{"formula": "trigonal Ni6Co2Si3Ge", "sg": "P3m1", "xc": "PET-OMat-S (machine-learned potential)", "frequency of the lowest Γ-point optical mode (negative values denote imaginary frequencies) [cm-1]": 73.29}
{"formula": "HfTiO4", "sg": "Pc", "case": "-0.8% biaxial strain in the (001) plane", "xc": "PET-OMat-S (machine-learned potential)", "frequency of the lowest Γ-point optical mode (negative values denote imaginary frequencies) [cm-1]": 119.5}
{"formula": "Li2Sr2PAs", "sg": "Pmm2", "xc": "PET-MAD-S 1.6 (machine-learned potential)", "frequency of the lowest Γ-point optical mode (negative values denote imaginary frequencies) [cm-1]": 73.42}
{"formula": "CuSnO2", "sg": "P4mm", "xc": "DFT (LDA)", "remark": "doubtful: it relaxed to a cell whose proportions differ from the given one's by over 8%", "frequency of the lowest Γ-point optical mode (negative values denote imaginary frequencies) [cm-1]": 160.5}
{"formula": "rhombohedral SnPbO2", "sg": "R3m", "xc": "DFT-PBE", "frequency of the lowest Γ-point optical mode (negative values denote imaginary frequencies) [cm-1]": 55.33, "average high-frequency dielectric constant": 10.11}
{"formula": "NiAs-type TiAs", "sg": "P63/mmc", "case": "+1.6% biaxial strain in the (0001) plane", "xc": "PET-MAD-S 1.6 (machine-learned potential)", "frequency of the lowest Γ-point optical mode (negative values denote imaginary frequencies) [cm-1]": 185.6}
{"formula": "tetragonal Li2NaKSe2", "sg": "P4mm", "case": "+1% biaxial strain in the (001) plane", "xc": "DFT-PBE", "frequency of the lowest Γ-point optical mode (negative values denote imaginary frequencies) [cm-1]": 81.26, "average high-frequency dielectric constant": 4.319, "directionally averaged long-wavelength refractive index": 2.078, "Δn (ne − no)": -0.036}
{"formula": "tetragonal Ti2SrBaO6", "sg": "P4mm", "case": "+2.4% uniaxial strain along [100]", "xc": "rigid-ion Morse (force field)", "frequency of the lowest Γ-point optical mode (negative values denote imaginary frequencies) [cm-1]": 113.9}
{"formula": "trigonal NiPdFeMn", "sg": "P3m1", "xc": "MACE-MPA-0 (machine-learned potential)", "frequency of the lowest Γ-point optical mode (negative values denote imaginary frequencies) [cm-1]": 78.50}
{"formula": "CoFe3B2", "sg": "Fmm2", "xc": "MACE-MPA-0 (machine-learned potential)", "frequency of the lowest Γ-point optical mode (negative values denote imaginary frequencies) [cm-1]": 116.5}
{"formula": "rhombohedral SnSiC2", "sg": "R3m", "xc": "SevenNet-0 (machine-learned potential)", "frequency of the lowest Γ-point optical mode (negative values denote imaginary frequencies) [cm-1]": 173.7}
{"formula": "tetragonal Co2IrTa", "sg": "P4/mmm", "xc": "DFT-r2SCAN", "frequency of the lowest Γ-point optical mode (negative values denote imaginary frequencies) [cm-1]": 128.1}
{"formula": "rhombohedral Sb2Te3", "sg": "R-3m", "xc": "PET-MAD-S 1.6+D3(BJ) (machine-learned potential)", "frequency of the lowest Γ-point optical mode (negative values denote imaginary frequencies) [cm-1]": 51.61}
{"formula": "tetragonal Ti2HfBa3O9", "sg": "P4/mmm", "xc": "MACE-MPA-0 (machine-learned potential)", "frequency of the lowest Γ-point optical mode (negative values denote imaginary frequencies) [cm-1]": -276.9}
{"formula": "beta-LiAl", "sg": "Fd-3m", "xc": "DFT-PBE", "frequency of the lowest Γ-point optical mode (negative values denote imaginary frequencies) [cm-1]": 266.7}
{"formula": "monoclinic Ge3Bi2Se3Te3", "sg": "C2/m", "xc": "SevenNet-l3i5 (machine-learned potential)", "frequency of the lowest Γ-point optical mode (negative values denote imaginary frequencies) [cm-1]": -96.23}